Calculated properties

Pd7AsP2 in I4/mmm by DFT-r2SCAN → bulk modulus B$_{0}$ 165 GPa
Sc$_{4}$As$_{3}$ in I$\bar{4}$3d by DFT-r2SCAN → local magnetic moment on Sc 0.38 Bohr magnetons, local magnetic moment on As -0.03 Bohr magnetons